Calculated properties

Q: What does r2SCAN give for an O atom (bonded to 1 In and 3 Ga; to 3 Ga without the defect; 2.43 Å from the defect) at an O vacancy holding one H (charge -1; as H on metal; the missing O was bonded to 4 Ga; nearest metals Ga at 1.7 Å, Ga at 2.0 Å, Ga at 2.2 Å, Ga at 2.2 Å and Ga at 3.3 Å) in amorphous In-Ga oxide (In:Ga = 1:2) (remark: not checked against measurements; a learned potential made the glass; it may ionize in a larger cell; metals trap two of the electrons, and in HSE06 such forms are almost never as stable as charge +1; without the cell's charged background, about 0.2 eV higher per unit of positive charge; with the core hole its sign may differ)?
A: The initial-state O 1s binding-energy shift (relative to its element's mean in the defect-free film) is 0.44 eV and the initial-state O 1s binding-energy shift (relative to the same atom without the defect) is 0.35 eV.